* hydroxylated α-cristobalite SiO2(101) with 4.9 single silanols per nm², reaction O-H* + Co(acac)2 → O-Co(acac)* + Hacac (first ligand exchange), 1.63 nm² cell: HSE06-D3(BJ)//r2SCAN+rVV10 (remark: not checked against measurements; a structure isn't fully relaxed) adsorption energy before reaction (negative if bound) -1.38 eV, overall reaction energy, from separated reactants to separated products 0.12 eV, reaction energy ΔE, separated reactants → separated products, at the most favorable site found -0.16 eV, reaction energy excluding product desorption (separated reactants to adsorbed products) -0.98 eV
* GaN(0001) with 0.75 ML F (relative to top-layer Ga), ligand transfer F* + Hhfac → hfac* + HF, which hands hfac to a top Ga atom (originally bonded to 3 N and 3 F), 1.40 nm² cell: RPBE//r2SCAN+rVV10 (remark: not checked against measurements; other bonds change too; the polar slab has an unscreened field) adsorption energy before reaction (negative if bound) 0.27 eV, net reaction energy including product desorption, relative to the separated reactants 0.29 eV, E(adsorbed products) − E(separated reactants) -0.43 eV, energy to desorb the gaseous product 0.73 eV
* bare InAs(110), etch step CH3F(g) → CH3 (on 1 As) + F (on 1 In) (CH3F breaking its C-F bond), 1.57 nm² cell: r2SCAN+rVV10 (remark: not checked against measurements) reactant adsorption energy (negative if bound) -0.45 eV, product energy relative to the separated reactants -1.25 eV
* hydrogen-passivated Ge(100)-2×1 surface with one hydrogen atom on each dimer atom, etch step (*Ge)2(*GeH)Ge• + C2F6(g) → (*Ge)2(*GeH)GeF + CF3(CF2)(g) (the dangling bond taking F from C2F6), 1.28 nm² cell: rev-vdW-DF2//r2SCAN+rVV10 (remark: not checked against measurements) reactant adsorption energy (negative if bound) -0.22 eV, energy of the separated products relative to the separated reactants 0.55 eV, final-state energy relative to the separated reactants (products still adsorbed) 0.33 eV, E_des of the gaseous product 0.23 eV
* (0001) surface of β-Si3N4 covered with NH2 (6.0 nm⁻²) and NH (6.0 nm⁻²), reaction N-SiHCl2* + N → N-SiCl2* + NH (hydrogen abstraction by a radical; following N-H* + SiHCl3 → N-SiHCl2* + HCl; the grafted Si is bonded to one NH of the surface), 1.50 nm² cell: r2SCAN+rVV10 (remark: not checked against measurements; no other adsorption site was searched) reactant adsorption energy (negative if bound) -0.11 eV
* clean bixbyite In2O3(111) surface, etch step SOCl2(g) → Cl (on 2 In) + SOCl (on 1 In and 1 O), with the surface's In-O parted (SOCl2 breaking its S-Cl bond), 1.78 nm² cell: RPBE//r2SCAN+rVV10 (remark: not checked against measurements) reactant adsorption energy (negative if bound) 0.00 eV, product energy relative to the separated reactants -1.42 eV
* Si0.5Ge0.5(100)-2×1 with one F saturating the dangling bond of each dimer atom, etch step F2(g) → F (on a further Ge) + F (on the site's neighbour Si and a further Ge), with the surface's Si-Ge parted (the first reaction of F2 near the Si-Si back bond of (*Si)2SiF2; once the site has reacted with 1 F2), near the site: one Si that starts bonded to Si at 2.33, Ge at 2.39, Ge at 2.39 and Ge at 2.40 Å, 1.22 nm² cell: RPBE//r2SCAN+rVV10 (remark: not checked against measurements; one random arrangement of the alloy) reactant adsorption energy (negative if bound) 0.22 eV, product energy relative to the separated reactants -4.06 eV
* clean hexagonal La2O3(0001) surface, ligand transfer O* + SOCl2 → O-SOCl* + Cl*, which hands Cl to a top La atom (originally bonded to 6 O), 1.20 nm² cell: RPBE//r2SCAN+rVV10 (remark: not checked against measurements) adsorption energy before reaction (negative if bound) 0.03 eV, reaction energy relative to the separated reactants -1.12 eV
* Si(100)-(2×1), with one Cl on each dimer atom, etch step (*Si)2(*SiCl)SiCl + Cl(g) → (*Si)(*SiCl)SiCl2 + *Si (Cl• breaking the Si-Si back bond; doped with P; P in place of a subsurface Si, two bonds from the site), 1.18 nm² cell: rev-vdW-DF2//r2SCAN+rVV10 (remark: not checked against measurements; the radical is already chemically bound; without the halogen atom's spin-orbit coupling) adsorption energy before reaction (negative if bound) -2.64 eV
* (OH + H)/AlN(10-10) at a coverage of one OH on each surface Al and one H on each surface N, reaction O-H* + AlMe3 → O-AlMe2* + CH4 (first ligand exchange), 0.93 nm² cell: HSE06-D3(BJ)//r2SCAN+rVV10 (remark: not checked against measurements) reactant adsorption energy (negative if bound) -1.50 eV, energy of the separated products relative to the separated reactants -2.89 eV, energy change on going from infinitely separated reactants to surface-bound products, before any desorb -3.04 eV, energy of desorption of the volatile reaction product 0.15 eV
* otherwise clean InSb(110), reaction PH3(g) + CH3* → PH2* + CH4(g) (exchange with a surface group; the molecule's H atom bonds to the surface group's C atom, and the rest of the molecule stays on the surface) at a surface In atom, a neighbouring Sb bears H, 1.80 nm² cell: r2SCAN+rVV10 (remark: not checked against measurements) adsorption energy before reaction (negative if bound) -0.69 eV, overall reaction energy, from separated reactants to separated products -0.70 eV, reaction energy excluding product desorption (separated reactants to adsorbed products) -0.93 eV, desorption energy of the volatile product 0.23 eV
* clean GaSb (110), reaction AsH3(g) → AsH2* + H* (dissociative adsorption; AsH2 goes to the Ga atom and H to the Sb atom) at two bonded surface atoms (bare Ga and bare Sb), 1.58 nm² cell: RPBE//r2SCAN+rVV10 (remark: not checked against measurements) adsorption energy before reaction (negative if bound) -0.04 eV, reaction energy from separated reactants to product 0.35 eV
* β-ZrF4(100) decorated with a single ZrF4 unit, ligand transfer F* + AlCl(CH3)2 → Cl* + AlF(CH3)2, which hands Cl to the added Zr atom (originally bonded to 6 F; already with 2 Cl in place of as many F), 1.54 nm² cell: RPBE//r2SCAN+rVV10 (remark: not checked against measurements) adsorption energy before reaction (negative if bound) -0.42 eV, net reaction energy including product desorption, relative to the separated reactants 0.19 eV, E(adsorbed products) − E(separated reactants) -0.08 eV, energy to desorb the gaseous product 0.27 eV, energy of reaction from isolated reactants to desorbed products, with the surface in its most stable structure found 0.10 eV
* bare Al(111), reaction BH3 → BH2* + H* (dissociative adsorption), 1.10 nm² cell: RPBE//r2SCAN+rVV10 (remark: not checked against measurements) adsorption energy before reaction (negative if bound) -1.07 eV, reaction energy from separated reactants to product -0.19 eV
* Ga2O3(010) (β phase) with a hydroxylated surface of 5.8 terminal and 5.8 bridging OH per square nanometre, etch step *Ga + *OH + HI(g) → *Ga-I + H2O(g) (HI turning OH into H2O), 1.37 nm² cell: RPBE//r2SCAN+rVV10 (remark: not checked against measurements) reactant adsorption energy (negative if bound) 0.13 eV, energy of the separated products relative to the separated reactants 0.07 eV, reaction energy ΔE at the most favourable site found (isolated reactants to isolated products) -0.56 eV, final-state energy relative to the separated reactants (products still adsorbed) -0.50 eV
* AlOF (amorphous), ligand transfer F* + BBr3 → Br* + BFBr2, which hands Br to a top Al atom (originally bonded to 4 F and 2 O), 1.39 nm² cell: r2SCAN+rVV10 (remark: not checked against measurements; one site of one small amorphous model; the starting site has a lower form) adsorption energy before reaction (negative if bound) -0.66 eV, net reaction energy including product desorption, relative to the separated reactants -0.33 eV, E(adsorbed products) − E(separated reactants) -0.02 eV
* a-Al2O3 with 7.2 F/nm², ligand transfer F* + HCOOH → HCOO* + HF, which hands HCOO to a top Al atom (originally bonded to 2 O and 2 F), 1.11 nm² cell: HSE06-D3(BJ)//r2SCAN+rVV10 (remark: not checked against measurements; one patch of a glass that a learned potential made; the surface is metastable, as it has a lower form) adsorption energy before reaction (negative if bound) -1.00 eV, energy of reaction from isolated reactants to desorbed products, with the surface in its most stable structure found -0.33 eV
* beta-PbF2 (111), ligand transfer F* + SiHCl(CH3)2 → Cl* + SiHF(CH3)2, which hands Cl to a top Pb atom (originally bonded to 7 F), 1.35 nm² cell: RPBE//r2SCAN+rVV10 (remark: not checked against measurements) adsorption energy before reaction (negative if bound) 0.27 eV
* hydroxylated wurtzite ZnO(0001), with 5.6 bridging OH per nm², reaction O-H* + SnCl4 → O-SnCl3* + HCl (first ligand exchange), 1.08 nm² cell: rev-vdW-DF2//r2SCAN+rVV10 (remark: not checked against measurements; other bonds change too; the polar slab has an unscreened field) reactant adsorption energy (negative if bound) -2.59 eV, energy of the separated products relative to the separated reactants -1.13 eV, energy change on going from infinitely separated reactants to surface-bound products, before any desorb -1.72 eV, energy of desorption of the volatile reaction product 0.59 eV
* hydroxylated anatase TiO2(001) with 4.7 terminal OH/nm², reaction O-H* + TiCp(OMe)3 → O-Ti(C5H5)(OMe)2* + MeOH (first ligand exchange), 1.28 nm² cell: RPBE//r2SCAN+rVV10 (remark: not checked against measurements) adsorption energy before reaction (negative if bound) 1.55 eV, overall reaction energy, from separated reactants to separated products 0.19 eV, reaction energy ΔE, separated reactants → separated products, at the most favorable site found 0.46 eV, reaction energy excluding product desorption (separated reactants to adsorbed products) 0.53 eV, desorption energy of the volatile product -0.34 eV
* Cl-covered Ge(001)-2×1, reaction Si2H6(g) + Cl* → SiH3* + SiH3Cl(g) (exchange with a surface group; the two bonds swap partners) at a surface Sn atom next to Ge, 2.56 nm² cell: ωB97M-V//r2SCAN+rVV10 (remark: not checked against measurements) adsorption energy before reaction (negative if bound) -0.46 eV, overall reaction energy, from separated reactants to separated products -0.83 eV, reaction energy excluding product desorption (separated reactants to adsorbed products) -1.06 eV, desorption energy of the volatile product 0.23 eV
* clean Ge0.875Sn0.125(001)-(2×1) at the in-plane lattice constant of Ge (−1.9% strain), reaction SiH3CH3(g) → SiH2CH3* + H* (dissociative adsorption) at the two atoms of one dimer (bare Ge and bare Ge), 2.56 nm² cell: HSE06-D3(BJ)//r2SCAN+rVV10 (remark: not checked against measurements; one random arrangement of the alloy) adsorption energy before reaction (negative if bound) -0.62 eV, reaction energy from separated reactants to product -1.51 eV
* fluorinated monoclinic ZrO2(-111), with 18.0 F per nm², ligand transfer F* + B(CH3)3 → CH3* + BF(CH3)2, which hands CH3 to a top Zr atom (originally bonded to 5 F and 3 O), 1.33 nm² cell: ωB97M-V//r2SCAN+rVV10 (remark: not checked against measurements; the starting site has a lower form; the surface is metastable, as it has a lower form) adsorption energy before reaction (negative if bound) -0.43 eV, net reaction energy including product desorption, relative to the separated reactants 0.68 eV, E(adsorbed products) − E(separated reactants) 0.50 eV, energy to desorb the gaseous product 0.19 eV
* diamond(100)-2×1 with two F per surface dimer, one on each atom, etch step F(g) → F (on the site's own C), with the surface's C-C parted (the first reaction of F• near the C-C back bond of (*C)2(*CF)CF), 1.01 nm² cell: r2SCAN+rVV10 (remark: not checked against measurements) adsorption energy before reaction (negative if bound) -0.11 eV, reaction energy relative to the separated reactants 1.04 eV